HfTa2ZrNbC5 (Imm2), (010) surface, 9.0 Å thick film | GGA-PBEsol | mean nearest-neighbour (NN) spacing: 2.171 Å | slab thickness d between the centres of the outermost atoms: 6.887 Å | shortest interatomic distance: 2.042 Å
CaPbTe2 (R-3m), (11-20) surface, 6.8 Å film | GGA-PBEsol | mean nearest-neighbour (NN) spacing: 3.105 Å | slab thickness d between the centres of the outermost atoms: 4.497 Å | shortest interatomic distance: 3.073 Å
Sc2S3 (C2/m), (010) surface, 10.9 Å film | GGA-PBEsol | mean nearest-neighbour (NN) spacing: 2.476 Å | slab thickness d between the centres of the outermost atoms: 9.131 Å | shortest interatomic distance: 2.423 Å
theta-Al2O3 (C2/m), (100) surface, 17.4 Å film | GGA-PBE | mean nearest-neighbour (NN) spacing: 1.808 Å | slab thickness d between the centres of the outermost atoms: 15.56 Å | shortest interatomic distance: 1.768 Å
PtPdSi2 (Pmn21), (100) surface, 7.1 Å thick film | GGA-PBE | mean nearest-neighbour (NN) spacing: 2.400 Å | slab thickness d between the centres of the outermost atoms: 5.268 Å | shortest interatomic distance: 2.365 Å
fcc titanium, (110) surface, 5.7 Å thick film | GGA-PBEsol | mean nearest-neighbour (NN) spacing: 2.695 Å | slab thickness d between the centres of the outermost atoms: 4.050 Å | shortest interatomic distance: 2.695 Å
TiMoSi2 (P21/m), (100) surface, 9.7 Å thick film | GGA-PBEsol | mean nearest-neighbour (NN) spacing: 2.501 Å | slab thickness d between the centres of the outermost atoms: 8.032 Å | shortest interatomic distance: 2.457 Å
TaWN2 (Imm2), (100) surface, 8.7 Å thick film | r²SCAN | mean nearest-neighbour (NN) spacing: 2.132 Å | slab thickness d between the centres of the outermost atoms: 7.135 Å | shortest interatomic distance: 2.062 Å
Ag3Al4 (R3m), (11-20) surface, 4.4 Å thick film | GGA-PBEsol | mean nearest-neighbour (NN) spacing: 2.594 Å | slab thickness d between the centres of the outermost atoms: 2.947 Å | shortest interatomic distance: 2.563 Å
IrCu (P-6m2), (11-20) surface, 4.0 Å thick film | GGA-PBEsol | mean nearest-neighbour (NN) spacing: 2.469 Å | slab thickness d between the centres of the outermost atoms: 2.458 Å | shortest interatomic distance: 2.429 Å
B11 TiAg (P4/nmm), (100) surface, 10.2 Å thick film | GGA-PBE | mean nearest-neighbour (NN) spacing: 2.798 Å | slab thickness d between the centres of the outermost atoms: 8.822 Å | shortest interatomic distance: 2.666 Å
Pd2Ni3 (I4/mmm), (110) surface, 7.6 Å film | GGA-PBE | mean nearest-neighbour (NN) spacing: 2.458 Å | slab thickness d between the centres of the outermost atoms: 5.934 Å | shortest interatomic distance: 2.373 Å
CoCu (C2/m), (100) surface, 8.2 Å film | GGA-PBE | mean nearest-neighbour (NN) spacing: 2.431 Å | slab thickness d between the centres of the outermost atoms: 6.324 Å | shortest interatomic distance: 2.378 Å
TiIrSi2 (P21/m), (001) surface, 12.0 Å thick film | GGA-PBEsol | mean nearest-neighbour (NN) spacing: 2.406 Å | slab thickness d between the centres of the outermost atoms: 11.26 Å | shortest interatomic distance: 2.365 Å
ZrNb (P21/m), (001) surface, 17.0 Å thick film | GGA-PBEsol | mean nearest-neighbour (NN) spacing: 2.793 Å | slab thickness d between the centres of the outermost atoms: 15.15 Å | shortest interatomic distance: 2.726 Å
Ge2SbAuTe5 (P3m1), (11-20) surface, 6.3 Å thick film | GGA-PBE | mean nearest-neighbour (NN) spacing: 2.730 Å | slab thickness d between the centres of the outermost atoms: 4.341 Å | shortest interatomic distance: 2.620 Å